| formula | symmetry | system | theory | remark | result |
|---|---|---|---|---|---|
| orthorhombic B3InSb3As | Pmm2, No. 25 | - | GGA-PBEsol | - | DOS near EF (about ±0.4 eV) 0.241 states/eV per atom |
| monoclinic TaTiC2 | P2/m, No. 10 | vanadium dopant on a titanium site (site 2 of 2), sublattice concentration 1/6 | r²SCAN | - | DOS near EF (about ±0.4 eV) 0.319 states/eV per atom |
| cubic Mo3Ti | Fm-3m, No. 225 | scandium dopant on a titanium site, sublattice concentration 1/8 | GGA-PBEsol | - | DOS near EF (about ±0.4 eV) 0.817 states/eV per atom |
| tetragonal Pt5Zr3 | P4/mmm, No. 123 | tantalum dopant on a zirconium site (14-fold site), sublattice concentration 1/12 | r2SCAN+SOC | - | DOS near EF (about ±0.4 eV) 0.459 states/eV per atom |
| tetragonal Pd2YSi2 | I4/mmm, No. 139 | platinum dopant on a palladium site, doped with 5.56% platinum | HSE | - | DOS near EF (about ±0.4 eV) 0.378 states/eV per atom |
| triclinic AuPtNb10 | P-1, No. 2 | - | r2SCAN+SOC | - | DOS near EF (about ±0.4 eV) 0.835 states/eV per atom |
| rhombohedral AlZn2Ba | R-3m, No. 166 | neutral aluminum vacancy, 32-atom simulation cell | HSE | - | DOS near EF (about ±0.4 eV) 0.553 states/eV per atom |
| BaSrMgIn | F-43m | Ag substituting for Mg, 1 in 8 | GGA-PBEsol | - | DOS near EF (about ±0.4 eV) 0.778 states/eV per atom |
| BeAg2SnTe4 | I-42m | Hg substituting for Ag, 1 in 8 | HSE | doubtful: the average over energy may be far from the value at the Fermi level itself, and can even change the other way | DOS near EF (about ±0.4 eV) 0.150 states/eV per atom |
| monoclinic Co2P2O7 | C2/m, No. 12 | - | PBEsol+SOC | - | DOS near EF (about ±0.4 eV) 0.614 states/eV per atom; largest local spin magnetic moment μ_spin 2.619 μB; largest magnitude of the atomic orbital moment μL 0.258 μB |
| tetragonal CuFeTa4 | P4/mcc, No. 124 | chromium dopant on an iron site, sublattice concentration 1/4 | WC | - | DOS near EF (about ±0.4 eV) 1.018 states/eV per atom; spin polarization around the Fermi energy 2.92 %; total spin magnetic moment of the cell 3.199 μB; largest local spin magnetic moment μ_spin 0.974 μB |
| tetragonal Ag5Sc | P4/mmm, No. 123 | zinc dopant on a silver site (next to 9 Ag and 1 Sc), sublattice concentration 1/20 | GGA-PBEsol | - | DOS near EF (about ±0.4 eV) 0.441 states/eV per atom |
| Zr5Si4 | P63/mcm | neutral Zr vacancy (7-fold site), 36-atom cell | HISS | - | DOS near EF (about ±0.4 eV) 0.416 states/eV per atom |
| alpha′-Ag3In | Pm-3m | Bi substituting for Ag, 1 in 24 | GGA-PBEsol | doubtful | DOS near EF (about ±0.4 eV) 0.294 states/eV per atom |
| monoclinic W8Nb3Ta | Cm, No. 8 | - | r²SCAN | - | DOS near EF (about ±0.4 eV) 0.450 states/eV per atom; Hill shear modulus 121.5 GPa; VRH-averaged elastic modulus E 317.0 GPa; enthalpy of mixing ΔH_mix from the Cmcm end members TaW2 and NbW2 0.297 meV atom⁻¹; νH 0.304; longitudinal sound velocity vl (polycrystalline) 5.168 km s⁻¹ |
| triclinic Ga4Ca | P-1, No. 2 | neutral gallium vacancy (site 1 of 2), 25-atom simulation cell | r2SCAN+SOC | - | DOS near EF (about ±0.4 eV) 0.250 states/eV per atom |